{"formula": "anatase HfO2", "sg": "I41/amd", "experiment": "HfO2 (monoclinic, P21/c): formation enthalpy -1144.7 kJ/mol (298 K)", "xc": "WC", "formation energy [eV/atom]": -3.5}
{"formula": "LiNbO3", "sg": "C2/m", "experiment": "LiNbO3 (trigonal, R3c): band gap 4.0 eV", "xc": "HSE06@PBE", "calculated VBM–CBM gap [eV]": 5.6}